PET-MAD-S 1.6+D3(BJ) (machine-learned potential) predicts that Ba4S3Se (Pm-3m) has a polycrystalline longitudinal sound velocity of 4.275 km/s, a transverse acoustic velocity v_T in polycrystalline form of 2.508 km/s and a Debye characteristic temperature from elastic data of 257.0 K.